{"compound": "Cs2ZnI3Cl", "space_group": "Immm", "method": "PET-MAD-S 1.6 (machine-learned potential)", "formation energy [eV per atom]": -1.52}
{"compound": "ZrAg2Ga", "space_group": "I4/mmm", "method": "r2SCAN+SOC", "density of states within about 0.2 eV of the Fermi level [states/eV per atom]": 0.494, "mean Fermi velocity [10⁵ m/s]": 4.709}
{"compound": "Os3As2", "space_group": "P-3m1", "system": "+1.5% shear deformation between [0001] and [11-20]", "method": "HSE", "remark": "without LO-TO splitting", "highest zone-center phonon frequency [cm⁻¹]": 291}
{"compound": "MgY2Rh2", "space_group": "Immm", "system": "at 3 GPa", "method": "LDA (VWN)", "density of states within about 0.2 eV of the Fermi level [states/eV per atom]": 0.525}